Simulation summary

| formula | space group | system | experiment | functional | remark | result |
|---|---|---|---|---|---|---|
| PbCd2ZnSe4 | Cm | +1.6% biaxial strain in the (010) plane, other dimensions held | - | B3LYP | - | theoretical minimum direct band gap 2.114 eV |
| Mn6C | P-31m | - | - | MACE-MPA-0 (machine-learned potential) | - | cell volume per atom 10.5 A^3/atom |
| MgCr2O4 | Fd-3m | - | bulk modulus = 189 GPa (spinel) | DFT (r2SCAN) | not the ground state | bulk modulus 196 GPa |
| TiVN2 | R-3m | +2.4% uniaxial strain along [11-20] | - | DFT (r2SCAN) | - | N(E) within ~0.2 eV of EF 0.545 states/eV per atom; average vF 4.493 10⁵ m/s; strain energy 7.559 meV atom⁻¹; uniaxial stress (tension positive) 10.45 GPa |
| Mn4FePt3 | Pmmm | - | - | DFT (r2SCAN) | - | net magnetization 2.43 μB per atom |
| BaLiSi | P63/mmc | - | - | DFT (r2SCAN) | doubtful: it relaxed to a cell whose proportions differ from the given one's by over 8% | formation energy from the elements -0.21 eV atom⁻¹ |
| AuAg | P21/m | - | - | HISS | - | theoretical band gap 0.00 eV |
| TlC4O2F2 | P-1 | +1.5% uniaxial strain along [010], other dimensions held | - | DFT-PBEsol | doubtful | mh* (harmonic average over directions) 3.038 mₑ |